Computed values

We ran r²SCAN on Y2Ir5GaB2 in P4/mbm and found that its Re ε_r at 633 nm wavelength is 10 and its ε_2 at 633 nm is 22.

We ran r²SCAN on MoCr3N in Pm-3m and found that its Re ε_r at 633 nm wavelength is -4.1 and its ε_2 at 633 nm is 29.

We ran r2SCAN+rVV10 on Ba2LaTe3 in P-3m1, No. 164 and found that its Re ε_r at 633 nm wavelength is 3.4 and its ε_2 at 633 nm is 0.45.

We ran r²SCAN on Sc2Rh3Si5 in Ibam, No. 72 and found that its Re ε_r at 633 nm wavelength is 4.0 and its ε_2 at 633 nm is 15.

When NiAgZn2 in R-3m, No. 166 is calculated with r²SCAN, the Re ε_r at 633 nm wavelength is -4.9 and the ε_2 at 633 nm is 12.

When Sr2RuZnN in P4/mmm, No. 123 is calculated with r²SCAN, the Re ε_r at 633 nm wavelength is -6.9 and the ε_2 at 633 nm is 11.

We ran r²SCAN on Zr8Sn4CN3 in P-3m1, No. 164 and found that its Re ε_r at 633 nm wavelength is 3.4 and its ε_2 at 633 nm is 17.

We ran r²SCAN on Mg3Ir2P2 in Cmcm, No. 63 and found that its Re ε_r at 633 nm wavelength is 0.80 and its ε_2 at 633 nm is 13.

We ran r²SCAN on NbW2Mo in Fm-3m, No. 225 and found that its Re ε_r at 633 nm wavelength is -3.6 and its ε_2 at 633 nm is 25.

When Sr3Mg2In in P-3m1, No. 164 is calculated with r²SCAN, the Re ε_r at 633 nm wavelength is -7.0 and the ε_2 at 633 nm is 16.

We ran r²SCAN on LiYPt2Ga2 in P-3m1, No. 164 and found that its Re ε_r at 633 nm wavelength is -5.6 and its ε_2 at 633 nm is 14.

When Y4RuCu2Zn in R-3m, No. 166 is calculated with r²SCAN, the Re ε_r at 633 nm wavelength is -1.3 and the ε_2 at 633 nm is 14.

We ran r²SCAN on Sc3RuGe3 in C2/m, No. 12 and found that its Re ε_r at 633 nm wavelength is 7.3 and its ε_2 at 633 nm is 14.

We ran r²SCAN on LaRh2Al3 in P6/mmm, No. 191 and found that its Re ε_r at 633 nm wavelength is -1.8 and its ε_2 at 633 nm is 10.

We ran r²SCAN on SrNi4In6 in I-42m and found that its Re ε_r at 633 nm wavelength is 5.0 and its ε_2 at 633 nm is 29.

We ran r²SCAN on NaCu4Sb2 in R-3m and found that its Re ε_r at 633 nm wavelength is 10 and its ε_2 at 633 nm is 11.

We ran r²SCAN on YZrNi2 in P2_1/m, No. 11 and found that its Re ε_r at 633 nm wavelength is 0.32 and its ε_2 at 633 nm is 22.

We ran r2SCAN+rVV10 on Ca2GaBr in P2_1/m, No. 11 and found that its Re ε_r at 633 nm wavelength is 4.1 and its ε_2 at 633 nm is 13.

When YCuGa2 in R-3m, No. 166 is calculated with r²SCAN, the Re ε_r at 633 nm wavelength is -0.77 and the ε_2 at 633 nm is 11.

We ran r²SCAN on Hf3Zr2As2 in C2/m, No. 12 and found that its Re ε_r at 633 nm wavelength is 1.4 and its ε_2 at 633 nm is 21.

When Mg3Rh2Pd in Cmmm, No. 65 is calculated with r²SCAN, the Re ε_r at 633 nm wavelength is -6.8 and the ε_2 at 633 nm is 18.

When Sb2Po2S in R-3m, No. 166 is calculated with r2SCAN+rVV10, the Re ε_r at 633 nm wavelength is 14 and the ε_2 at 633 nm is 48.

When Ni8Si2P in C2/m, No. 12 is calculated with r²SCAN, the Re ε_r at 633 nm wavelength is -0.53 and the ε_2 at 633 nm is 19.

When Y4Co7Si6 in Im-3m is calculated with r²SCAN, the Re ε_r at 633 nm wavelength is -0.84 and the ε_2 at 633 nm is 26.

We ran r²SCAN on AcThPt2 in R-3m, No. 166 and found that its Re ε_r at 633 nm wavelength is -5.4 and its ε_2 at 633 nm is 41.

We ran r²SCAN on Mg3Pd7As4 in C2/m and found that its Re ε_r at 633 nm wavelength is -3.9 and its ε_2 at 633 nm is 18.

When LaNiCu4 in P-6m2 is calculated with r²SCAN, the Re ε_r at 633 nm wavelength is -8.0 and the ε_2 at 633 nm is 17.

We ran r²SCAN on BaRhZn3 in C2/m, No. 12 and found that its Re ε_r at 633 nm wavelength is -4.9 and its ε_2 at 633 nm is 14.

We ran r²SCAN on TiMoP2 in Imm2, No. 44 and found that its Re ε_r at 633 nm wavelength is 13 and its ε_2 at 633 nm is 27.

We ran r²SCAN on LuPtGa in Pnma and found that its Re ε_r at 633 nm wavelength is -1.5 and its ε_2 at 633 nm is 11.

We ran r²SCAN on LaCoPdAs2 in P4/nmm and found that its Re ε_r at 633 nm wavelength is 1.7 and its ε_2 at 633 nm is 11.

We ran r²SCAN on TaRh2Cu in Fm-3m, No. 225 and found that its Re ε_r at 633 nm wavelength is 5.1 and its ε_2 at 633 nm is 12.